Calculated properties

- hydroxylated m-HfO2(-111), OH_t = 2.3 nm⁻² and OH_br = 2.3 nm⁻² (t = terminal, br = bridging), reaction O-H* + O-Sn(NMe2)3* → (O)2Sn(NMe2)2* + HNMe2 (later ligand exchange; following O-H* + Sn(NMe2)4 → O-Sn(NMe2)3* + HNMe2; the grafted Sn is bonded to two O of the surface), periodic surface cell, 1.31 nm²: transition-state theory on HSE06-D3(BJ)//r2SCAN+rVV10 (remark: r2SCAN+rVV10 missed its lab check on barriers; the products lie above the transition state) log10 of the rate coefficient for crossing the barrier, in s⁻¹, at 100 °C -3.6, log10 of the rate coefficient for crossing the barrier, in s⁻¹, at 200 °C -0.2, log10 of the rate coefficient for crossing the barrier, in s⁻¹, at 300 °C 2.0, log10 of the rate coefficient for crossing the barrier, in s⁻¹, at 400 °C 3.5
- (110) surface of AlAs, otherwise clean, reaction CH3* + H* → CH4(g) (recombinative desorption) at two bonded surface atoms (Al-CH3 and As-H), slab area 1.36 nm² per cell: transition-state theory on HSE06-D3(BJ)//r2SCAN+rVV10 (remark: r2SCAN+rVV10 missed its lab check on barriers; a higher saddle may lie on the way) log_10 of the elementary rate constant k in s⁻¹ for passage over the barrier at T = 400 °C 2.3, log_10 of the elementary rate constant k in s⁻¹ for passage over the barrier at T = 550 °C 4.2, log_10 of the elementary rate constant k in s⁻¹ for passage over the barrier at T = 700 °C 5.5
- bare β-Si3N4(0001), reaction ZrCp(NMe2)3 → Zr(C5H5)(NMe2)2* + NMe2* (dissociative adsorption), slab area 1.50 nm² per cell: transition-state theory on HSE06-D3(BJ)//r2SCAN+rVV10 (remark: r2SCAN+rVV10 missed its lab check on barriers) log10 of the rate constant (s⁻¹) for reaction from the adsorbed state at 100 °C -3.7, log10 of the rate constant (s⁻¹) for reaction from the adsorbed state at 200 °C -0.2, log10 of the rate constant (s⁻¹) for reaction from the adsorbed state at 300 °C 2.0, log10 of the rate constant (s⁻¹) for reaction from the adsorbed state at 400 °C 3.6
- hydroxylated rutile SnO2(110) with 4.7 on-top OH and 4.7 bridging OH per square nanometre, reaction O-H* + GaCl3 → O-GaCl2* + HCl (first ligand exchange), periodic surface cell, 1.29 nm²: transition-state theory on r2SCAN+rVV10 (remark: this method missed its lab check on barriers; a lower path may exist; other bonds change too; sensitive to the slab's thickness; the products lie above the transition state) log10 of the rate constant in s⁻¹ from the adsorbed state at 100 °C -1.1, log10 of the rate constant in s⁻¹ from the adsorbed state at 200 °C 1.9, log10 of the rate constant in s⁻¹ from the adsorbed state at 300 °C 3.9, log10 of the rate constant in s⁻¹ from the adsorbed state at 400 °C 5.2
- Ge(001)-(2×1) with all other surface sites capped by H, reaction SiH3* + H* → SiH2* + H2(g) (elimination from an adsorbed fragment; the group's H leaves with the other site's H) at neighbouring atoms of two dimers in one row (Ge-SiH3 and Ge-H), periodic surface cell, 2.56 nm²: transition-state theory on rev-vdW-DF2//r2SCAN+rVV10 (remark: not checked against measurements) log10 of the rate coefficient for crossing the barrier, in s⁻¹, at 300 °C -4.2, log10 of the rate coefficient for crossing the barrier, in s⁻¹, at 400 °C -1.3, log10 of the rate coefficient for crossing the barrier, in s⁻¹, at 500 °C 0.8
- β-ZrF4(100) with one added ZrF4 unit, ligand transfer F* + Si(CH3)4 → CH3* + SiF(CH3)3, which hands CH3 to the added Zr atom (originally bonded to 6 F), 1.54 nm² cell: transition-state theory on ωB97M-V//r2SCAN+rVV10 (remark: r2SCAN+rVV10 missed its lab check on barriers; a lower path may exist) log10 of the rate constant (s⁻¹) from the adsorbed state at 150 °C -7.1, log10 of the rate constant (s⁻¹) from the adsorbed state at 250 °C -3.6, log10 of the rate constant (s⁻¹) from the adsorbed state at 350 °C -1.2
- a-HfF4, ligand transfer F* + Zn(C2H5)2 → C2H5* + ZnF(C2H5), which hands C2H5 to a top Hf atom (originally bonded to 6 F), 1.39 nm^2 surface supercell: transition-state theory on ωB97M-V//r2SCAN+rVV10 (remark: r2SCAN+rVV10 missed its lab check on barriers; one site of one small amorphous model; the products lie above the transition state) log10 of the rate constant (s⁻¹) from the adsorbed state at 150 °C 10.5, log10 of the rate constant (s⁻¹) from the adsorbed state at 250 °C 10.8, log10 of the rate constant (s⁻¹) from the adsorbed state at 350 °C 11.1
- fluorinated wurtzite ZnO(10-10), with 11.9 F per nm², ligand transfer F* + SiBr(CH3)3 → Br* + SiF(CH3)3, which hands Br to a top Zn atom (originally bonded to 4 F and 1 O), 1.34 nm² cell: transition-state theory on ωB97M-V//r2SCAN+rVV10 (remark: r2SCAN+rVV10 missed its lab check on barriers; the barrier may be largely the molecule's release from another site; the surface is metastable, as it has a lower form) log10 of the rate constant (s⁻¹) from the adsorbed state at 150 °C 5.8, log10 of the rate constant (s⁻¹) from the adsorbed state at 250 °C 7.1, log10 of the rate constant (s⁻¹) from the adsorbed state at 350 °C 8.0
- otherwise clean Si(001)-2×1 with rebonded SB steps, reaction Cl* + H* → HCl(g) (recombinative desorption) at the two atoms of the upper terrace's last dimer (Ge-Cl and Ge-H), 4.73 nm² cell: transition-state theory on HSE06-D3(BJ)//r2SCAN+rVV10 (remark: r2SCAN+rVV10 missed its lab check on barriers; a structure isn't fully relaxed; the products lie above the transition state; the saddle may be that of another motion; the steps were kept buckled, though a level form with spins is lower in some methods) log10 of the rate coefficient for crossing the barrier, in s⁻¹, at 400 °C 1.0, log10 of the rate coefficient for crossing the barrier, in s⁻¹, at 600 °C 4.1, log10 of the rate coefficient for crossing the barrier, in s⁻¹, at 800 °C 6.1, log10 of the rate coefficient for crossing the barrier, in s⁻¹, at 1000 °C 7.4
- GaAs (110) surface, otherwise clean, reaction H* + H* → H2(g) (recombinative desorption) at two bonded surface atoms (Al-H and As-H), periodic surface cell, 1.35 nm²: transition-state theory on rev-vdW-DF2//r2SCAN+rVV10 (remark: r2SCAN+rVV10 missed its lab check on barriers; a higher saddle may lie on the way) log10 of the rate coefficient for crossing the barrier, in s⁻¹, at 400 °C 4.9, log10 of the rate coefficient for crossing the barrier, in s⁻¹, at 550 °C 6.4, log10 of the rate coefficient for crossing the barrier, in s⁻¹, at 700 °C 7.4
- InN (10-10) surface, otherwise clean, reaction SiH3* → SiH2* + H* (decomposition of an adsorbed fragment; the group's H moves to a surface N atom that is two bonds from its site, and its Si atom bonds to a surface In atom that is three or more bonds from its site) at two bonded surface atoms (In-H and N-SiH3), periodic surface cell, 1.61 nm²: transition-state theory on HSE06-D3(BJ)//r2SCAN+rVV10 (remark: r2SCAN+rVV10 missed its lab check on barriers) log10 of the rate coefficient for crossing the barrier, in s⁻¹, at 400 °C 4.2, log10 of the rate coefficient for crossing the barrier, in s⁻¹, at 550 °C 5.8, log10 of the rate coefficient for crossing the barrier, in s⁻¹, at 700 °C 6.9
- α-cristobalite SiO2(101) with 4.9 single silanols per nm², reaction O-SiHCl2* + H2O2 → O-SiHCl(OOH)* + HCl (co-reactant's ligand exchange; following O-H* + SiHCl3 → O-SiHCl2* + HCl; the grafted Si is bonded to one O of the surface), 1.63 nm² cell: transition-state theory on rev-vdW-DF2//r2SCAN+rVV10 (remark: r2SCAN+rVV10 missed its lab check on barriers; a higher saddle may lie on the way) log10 of the rate constant (s⁻¹) for reaction from the adsorbed state at 300 °C 6.8, log10 of the rate constant (s⁻¹) for reaction from the adsorbed state at 400 °C 7.4
- bare W(110), reaction WF4* → WF3* + F* (further dissociation; following WF6 → WF5* + F* and then WF5* → WF4* + F*; the grafted W is bonded to four W of the surface), 1.13 nm² cell: transition-state theory on r2SCAN+rVV10 (remark: not checked against measurements) log10 of the rate coefficient for crossing the barrier, in s⁻¹, at 100 °C 3.5, log10 of the rate coefficient for crossing the barrier, in s⁻¹, at 200 °C 5.5, log10 of the rate coefficient for crossing the barrier, in s⁻¹, at 300 °C 6.8, log10 of the rate coefficient for crossing the barrier, in s⁻¹, at 400 °C 7.7
- clean (111) surface of Au, reaction WF6 → WF5* + F* (dissociative adsorption), periodic surface cell, 1.16 nm²: transition-state theory on rev-vdW-DF2//r2SCAN+rVV10 (remark: r2SCAN+rVV10 missed its lab check on barriers) log10 of the rate constant in s⁻¹ from the adsorbed state at 300 °C -7.5, log10 of the rate constant in s⁻¹ from the adsorbed state at 400 °C -4.6
- clean Si(001)-(2×1), reaction Bi (adatom) + Si (top layer) → Bi (top layer) + Si (adatom) (an adatom's exchange into the top layer), periodic surface cell, 2.36 nm²: transition-state theory on HSE06-D3(BJ)//r2SCAN+rVV10 (remark: not checked against measurements; its electronic state is in doubt) log10 of the rate coefficient for crossing the barrier, in s⁻¹, at 400 °C 4.7, log10 of the rate coefficient for crossing the barrier, in s⁻¹, at 600 °C 6.6, log10 of the rate coefficient for crossing the barrier, in s⁻¹, at 800 °C 7.8, log10 of the rate coefficient for crossing the barrier, in s⁻¹, at 1000 °C 8.7
- hydroxylated monoclinic-phase ZrO2(-111) slab with 2.3 on-top OH, 2.3 bridging OH and 2.3 H2O per nm², reaction O-H* + ZnEt2 → O-ZnEt* + C2H6 (first ligand exchange), periodic surface cell, 1.33 nm²: transition-state theory on r2SCAN+rVV10 (remark: this method missed its lab check on barriers; other bonds change too) log10 of the rate constant in s⁻¹ from the adsorbed state at 100 °C 7.5, log10 of the rate constant in s⁻¹ from the adsorbed state at 200 °C 8.7, log10 of the rate constant in s⁻¹ from the adsorbed state at 300 °C 9.5, log10 of the rate constant in s⁻¹ from the adsorbed state at 400 °C 10.1